- Ba2Rh3AuSn4 in P-4m2, 119Sn Mössbauer spectrum: r2SCAN site-averaged isomer shift δIS (CaSnO3 or SnO2 reference) 1.87 mm/s
- Sr2NiCu3Sn4 in P-4m2, 119Sn Mössbauer spectrum: r2SCAN site-averaged isomer shift δIS (CaSnO3 or SnO2 reference) 1.91 mm/s
- Sr2CuAu4Sn3 in P-4m2, 119Sn Mössbauer spectrum: r2SCAN site-averaged isomer shift δIS (CaSnO3 or SnO2 reference) 1.85 mm/s
- Sn3S4 in R-3m, 119Sn Mössbauer spectrum: r2SCAN+rVV10 site-averaged isomer shift δIS (CaSnO3 or SnO2 reference) 2.86 mm/s
- CaAu2Sn3 in C2/m, 119Sn Mössbauer spectrum: r2SCAN site-averaged isomer shift δIS (CaSnO3 or SnO2 reference) 2.35 mm/s
- La2Ni4IrSn3 in P-4m2, 119Sn Mössbauer spectrum: r2SCAN site-averaged isomer shift δIS (CaSnO3 or SnO2 reference) 1.70 mm/s
- Sr4Sn5Si2 in P2/m, 119Sn Mössbauer spectrum: r2SCAN site-averaged isomer shift δIS (CaSnO3 or SnO2 reference) 2.27 mm/s
- Sr2ZnSn3 in P63/mmc, 119Sn Mössbauer spectrum: r2SCAN site-averaged isomer shift δIS (CaSnO3 or SnO2 reference) 2.00 mm/s
- Sr2Au3Sn6 in P-62m, 119Sn Mössbauer spectrum: r2SCAN site-averaged isomer shift δIS (CaSnO3 or SnO2 reference) 2.30 mm/s
- Ti12MoSn3 in Pmmm, 119Sn Mössbauer spectrum: r2SCAN site-averaged isomer shift δIS (CaSnO3 or SnO2 reference) 1.53 mm/s
- TiSn7O16 in Immm, 119Sn Mössbauer spectrum: r2SCAN site-averaged isomer shift δIS (CaSnO3 or SnO2 reference) 0.04 mm/s
- Sn4OF6 in P212121, 119Sn Mössbauer spectrum: r2SCAN site-averaged isomer shift δIS (CaSnO3 or SnO2 reference) 3.22 mm/s
- Nb3V3Sn2 in Pmm2, 119Sn Mössbauer spectrum: r2SCAN site-averaged isomer shift δIS (CaSnO3 or SnO2 reference) 1.41 mm/s
- AgGaSn3 in C2/m, 119Sn Mössbauer spectrum: r2SCAN site-averaged isomer shift δIS (CaSnO3 or SnO2 reference) 2.58 mm/s
- Ti3NbSn2N2 in P3m1, 119Sn Mössbauer spectrum: r2SCAN site-averaged isomer shift δIS (CaSnO3 or SnO2 reference) 2.00 mm/s
- BaAg2Sn2 in P4/nmm, 119Sn Mössbauer spectrum: r2SCAN site-averaged isomer shift δIS (CaSnO3 or SnO2 reference) 2.13 mm/s
- ordered BaAg2Sn1.5Ge0.5 in P-4m2, 119Sn Mössbauer spectrum: r2SCAN site-averaged isomer shift δIS (CaSnO3 or SnO2 reference) 2.07 mm/s
- Cs3CuSn4 in Pmmn, 119Sn Mössbauer spectrum: r2SCAN site-averaged isomer shift δIS (CaSnO3 or SnO2 reference) 2.27 mm/s
- Co5Sn7 in I4mm, 119Sn Mössbauer spectrum: r2SCAN site-averaged isomer shift δIS (CaSnO3 or SnO2 reference) 1.85 mm/s
- Sr6Sn5N2 in Pmmn, 119Sn Mössbauer spectrum: r2SCAN site-averaged isomer shift δIS (CaSnO3 or SnO2 reference) 1.96 mm/s
- Ba3Au3Sn8 in C2/m, 119Sn Mössbauer spectrum: r2SCAN site-averaged isomer shift δIS (CaSnO3 or SnO2 reference) 2.33 mm/s
- Ba2RhSn2 in C2/m, 119Sn Mössbauer spectrum: r2SCAN site-averaged isomer shift δIS (CaSnO3 or SnO2 reference) 1.99 mm/s
- CaMg2Sn3 in Cmmm, 119Sn Mössbauer spectrum: r2SCAN site-averaged isomer shift δIS (CaSnO3 or SnO2 reference) 2.35 mm/s
- BaCeSn2S6 in Pmc21, 119Sn Mössbauer spectrum: r2SCAN site-averaged isomer shift δIS (CaSnO3 or SnO2 reference) 1.95 mm/s
- Ta4Ni5Sn5 in I-4, 119Sn Mössbauer spectrum: r2SCAN site-averaged isomer shift δIS (CaSnO3 or SnO2 reference) 1.52 mm/s
- Sn3Sb2Se in P21/c, 119Sn Mössbauer spectrum: r2SCAN+rVV10 site-averaged isomer shift δIS (CaSnO3 or SnO2 reference) 2.82 mm/s
- BaSn5 in Immm, 119Sn Mössbauer spectrum: r2SCAN site-averaged isomer shift δIS (CaSnO3 or SnO2 reference) 2.47 mm/s
- Sr2IrSn6 in Amm2, 119Sn Mössbauer spectrum: r2SCAN site-averaged isomer shift δIS (CaSnO3 or SnO2 reference) 2.12 mm/s
- Sr3Zn2Sn4 in C2/m, 119Sn Mössbauer spectrum: r2SCAN site-averaged isomer shift δIS (CaSnO3 or SnO2 reference) 1.87 mm/s
- ScNbNi2Sn2 in R3m, 119Sn Mössbauer spectrum: r2SCAN site-averaged isomer shift δIS (CaSnO3 or SnO2 reference) 1.53 mm/s
- α-SnF2, 119Sn Mössbauer spectrum: r2SCAN site-averaged isomer shift δIS (CaSnO3 or SnO2 reference) 3.52 mm/s
- CaLaSn6 in P4/mmm, 119Sn Mössbauer spectrum: r2SCAN site-averaged isomer shift δIS (CaSnO3 or SnO2 reference) 2.53 mm/s